{"formula": "(100) silicon with a 2×1 dimer reconstruction and every dimer atom singly H-terminated", "case": "etch step (*Si)2(*SiH)Si(OCH3) + HF(g) → (*Si)2SiF(OCH3) + *SiH2 (HF breaking the Si-Si dimer bond), cell area 1.18 nm²", "xc": "RPBE//r²SCAN+rVV10", "remark": "not checked against measurements", "pre-reaction adsorption energy (negative = favorable) [eV]": -0.19, "ΔE_rxn from isolated reactants to product [eV]": -0.91}